Simulation summary

Q: What does r2SCAN give for Sc4BSeS2 (I-4m2)?
A: The absorption of a small sphere in water (400 to 700 nm) is 20 μm²/μm³ and the absorption of a small sphere in water (700 to 1350 nm) is 9.5 μm²/μm³.